Task: estimate the r2SCAN+rVV10 result for the orthorhombic YScO$_3$(100)/cubic Cu$_3$VSe$_4$(110) interface.
Answer: interfacial work of separation 1.08 J/m², minimum interfacial distance 1.86 Å and interfacial dipole -0.0536 eV